DFT results

Task: estimate the r²SCAN shifted to the HSE06 gap result for monoclinic magnesium niobate (space group P21/c).
Answer: onset of direct absorption at 1 per μm 4.61 eV, theoretical onset above band gap 0.11 eV, onset of direct absorption at 10 per μm 4.89 eV, direct absorption at 589 nm 0.00 per μm and efficiency of an ideal solar cell 0.5 μm thick by direct absorption 0.0 %

Task: estimate the r²SCAN+rVV10 shifted to the HSE06 gap result for C15H15FN4O4 (space group P-1).
Answer: onset of direct absorption at 1 per μm 4.11 eV, theoretical onset above band gap 0.04 eV, onset of direct absorption at 10 per μm 4.57 eV, direct absorption at 589 nm 0.00 per μm and efficiency of an ideal solar cell 0.5 μm thick by direct absorption 0.0 %

Task: estimate the r²SCAN+U+rVV10 shifted to the HSE06 gap result for monoclinic In2V3Cl8 (space group C2/m).
Answer: onset of direct absorption at 1 per μm 3.46 eV, theoretical onset above band gap 0.21 eV, onset of direct absorption at 10 per μm 4.67 eV, direct absorption at 589 nm 0.00 per μm and efficiency of an ideal solar cell 0.5 μm thick by direct absorption 1.5 %

Q: What does r²SCAN+U shifted to the HSE06 gap give for tetragonal Rb2V4O9 (space group P42/m)?
A: The onset of direct absorption at 1 per μm is 3.80 eV, the theoretical onset above band gap is 0.00 eV, the onset of direct absorption at 10 per μm is 4.33 eV, the direct absorption at 589 nm is 0.00 per μm and the efficiency of an ideal solar cell 0.5 μm thick by direct absorption is 0.2 %.

Q: What does r²SCAN+U shifted to the HSE06 gap give for CoPO4 (space group Pca21)?
A: The onset of direct absorption at 1 per μm is 3.04 eV, the theoretical onset above band gap is 0.03 eV, the onset of direct absorption at 10 per μm is 3.11 eV, the direct absorption at 589 nm is 0.00 per μm and the efficiency of an ideal solar cell 0.5 μm thick by direct absorption is 4.1 %.

Task: estimate the r²SCAN+rVV10 shifted to the HSE06 gap result for Rb5SbS4Br2 (space group Amm2).
Answer: onset of direct absorption at 1 per μm 3.76 eV, theoretical onset above band gap 0.27 eV, onset of direct absorption at 10 per μm 4.17 eV, direct absorption at 589 nm 0.00 per μm and efficiency of an ideal solar cell 0.5 μm thick by direct absorption 0.4 %

Task: estimate the r²SCAN+rVV10 shifted to the HSE06 gap result for C24H30Dy2O18P6 (space group P-1) (remark: 4f levels left out).
Answer: onset of direct absorption at 1 per μm 5.03 eV, theoretical onset above band gap 0.11 eV, onset of direct absorption at 10 per μm 5.12 eV, direct absorption at 589 nm 0.00 per μm and efficiency of an ideal solar cell 0.5 μm thick by direct absorption 0.0 %

Task: estimate the r²SCAN shifted to the HSE06 gap result for SrMg3(CO3)4 (space group R32).
Answer: onset of direct absorption at 1 per μm 7.22 eV, theoretical onset above band gap 0.27 eV, onset of direct absorption at 10 per μm 8.25 eV, direct absorption at 589 nm 0.00 per μm and efficiency of an ideal solar cell 0.5 μm thick by direct absorption 0.0 %

Q: What does r²SCAN shifted to the HSE06 gap give for trigonal Rb3DyTa2O8 (space group P-3m1) (remark: 4f levels left out)?
A: The onset of direct absorption at 1 per μm is 6.21 eV, the theoretical onset above band gap is 0.33 eV, the onset of direct absorption at 10 per μm is 6.76 eV, the direct absorption at 589 nm is 0.00 per μm and the efficiency of an ideal solar cell 0.5 μm thick by direct absorption is 0.0 %.

Task: estimate the r²SCAN+U shifted to the HSE06 gap result for monoclinic Sr2CoSbO6 (space group P21/c).
Answer: onset of direct absorption at 1 per μm 3.03 eV, theoretical onset above band gap 0.21 eV, onset of direct absorption at 10 per μm 3.29 eV, direct absorption at 589 nm 0.00 per μm and efficiency of an ideal solar cell 0.5 μm thick by direct absorption 4.3 %

Q: What does r²SCAN+rVV10 shifted to the HSE06 gap give for trigonal Bi3TeBr7 (space group P3m1)?
A: The onset of direct absorption at 1 per μm is 3.09 eV, the theoretical onset above band gap is 0.36 eV, the onset of direct absorption at 10 per μm is 3.30 eV, the direct absorption at 589 nm is 0.00 per μm and the efficiency of an ideal solar cell 0.5 μm thick by direct absorption is 3.2 %.

Task: estimate the r²SCAN+rVV10 shifted to the HSE06 gap result for monoclinic C13H14Cl2N2Pb (space group P21/m).
Answer: onset of direct absorption at 1 per μm 4.32 eV, theoretical onset above band gap 0.27 eV, onset of direct absorption at 10 per μm 5.32 eV, direct absorption at 589 nm 0.00 per μm and efficiency of an ideal solar cell 0.5 μm thick by direct absorption 0.0 %

Task: estimate the r²SCAN shifted to the HSE06 gap result for trigonal BiSnSbO6 (space group P-31c).
Answer: onset of direct absorption at 1 per μm 3.89 eV, theoretical onset above band gap 0.45 eV, onset of direct absorption at 10 per μm 4.46 eV, direct absorption at 589 nm 0.00 per μm and efficiency of an ideal solar cell 0.5 μm thick by direct absorption 0.1 %

Q: What does r²SCAN+rVV10 shifted to the HSE06 gap give for triclinic C17H16O4 (space group P1)?
A: The onset of direct absorption at 1 per μm is 4.12 eV, the theoretical onset above band gap is 0.13 eV, the onset of direct absorption at 10 per μm is 4.16 eV, the direct absorption at 589 nm is 0.00 per μm and the efficiency of an ideal solar cell 0.5 μm thick by direct absorption is 0.0 %.

Q: What does r²SCAN+U shifted to the HSE06 gap give for rhombohedral SmUO4 (space group R-3m) (remark: 4f levels left out)?
A: The onset of direct absorption at 1 per μm is 2.97 eV, the theoretical onset above band gap is 0.23 eV, the onset of direct absorption at 10 per μm is 4.77 eV, the direct absorption at 589 nm is 0.00 per μm and the efficiency of an ideal solar cell 0.5 μm thick by direct absorption is 4.3 %.

Q: What does r²SCAN shifted to the HSE06 gap + SOC give for orthorhombic CsNa3I4 (space group Cmmm)?
A: The onset of direct absorption at 1 per μm is 4.10 eV, the theoretical onset above band gap is 0.06 eV, the onset of direct absorption at 10 per μm is 5.30 eV, the direct absorption at 589 nm is 0.00 per μm and the efficiency of an ideal solar cell 0.5 μm thick by direct absorption is 0.0 %.

Q: What does r²SCAN+U shifted to the HSE06 gap give for 12R-Rb2LiFeF6 (space group R-3m)?
A: The onset of direct absorption at 1 per μm is 5.75 eV, the theoretical onset above band gap is 0.91 eV, the onset of direct absorption at 10 per μm is 6.29 eV, the direct absorption at 589 nm is 0.00 per μm and the efficiency of an ideal solar cell 0.5 μm thick by direct absorption is 0.0 %.

Q: What does r²SCAN+U+rVV10 shifted to the HSE06 gap give for monoclinic SrCa2MnCl8 (space group P2/m)?
A: The onset of direct absorption at 1 per μm is 6.31 eV, the theoretical onset above band gap is 0.65 eV, the onset of direct absorption at 10 per μm is 6.65 eV, the direct absorption at 589 nm is 0.00 per μm and the efficiency of an ideal solar cell 0.5 μm thick by direct absorption is 0.0 %.

Q: What does r²SCAN+rVV10 shifted to the HSE06 gap give for orthorhombic C14H20CaO2 (space group Fdd2)?
A: The onset of direct absorption at 1 per μm is 5.07 eV, the theoretical onset above band gap is 0.06 eV, the onset of direct absorption at 10 per μm is 5.25 eV, the direct absorption at 589 nm is 0.00 per μm and the efficiency of an ideal solar cell 0.5 μm thick by direct absorption is 0.0 %.

Q: What does r²SCAN+rVV10 shifted to the HSE06 gap give for trigonal Cs3RbHg2Cl8 (space group P-3m1)?
A: The onset of direct absorption at 1 per μm is 4.53 eV, the theoretical onset above band gap is 0.01 eV, the onset of direct absorption at 10 per μm is 4.96 eV, the direct absorption at 589 nm is 0.00 per μm and the efficiency of an ideal solar cell 0.5 μm thick by direct absorption is 0.0 %.

Q: What does r²SCAN shifted to the HSE06 gap give for orthorhombic CsPdAlF6 (space group Pnma)?
A: The onset of direct absorption at 1 per μm is 4.21 eV, the theoretical onset above band gap is 0.39 eV, the onset of direct absorption at 10 per μm is 4.24 eV, the direct absorption at 589 nm is 0.00 per μm and the efficiency of an ideal solar cell 0.5 μm thick by direct absorption is 0.1 %.

Q: What does r²SCAN+rVV10 shifted to the HSE06 gap give for monoclinic C9H7AgN2 (space group P21)?
A: The onset of direct absorption at 1 per μm is 3.79 eV, the theoretical onset above band gap is 0.02 eV, the onset of direct absorption at 10 per μm is 4.01 eV, the direct absorption at 589 nm is 0.00 per μm and the efficiency of an ideal solar cell 0.5 μm thick by direct absorption is 0.3 %.

Task: estimate the r²SCAN+rVV10 shifted to the HSE06 gap result for Cs3Ce2AcS6 (space group C2/m).
Answer: onset of direct absorption at 1 per μm 3.21 eV, theoretical onset above band gap 0.19 eV, onset of direct absorption at 10 per μm 5.27 eV, direct absorption at 589 nm 0.00 per μm and efficiency of an ideal solar cell 0.5 μm thick by direct absorption 2.5 %

Task: estimate the r²SCAN+U shifted to the HSE06 gap result for Pb3FeF9·H2O (space group P-1).
Answer: onset of direct absorption at 1 per μm 4.16 eV, theoretical onset above band gap 0.04 eV, onset of direct absorption at 10 per μm 6.25 eV, direct absorption at 589 nm 0.00 per μm and efficiency of an ideal solar cell 0.5 μm thick by direct absorption 0.0 %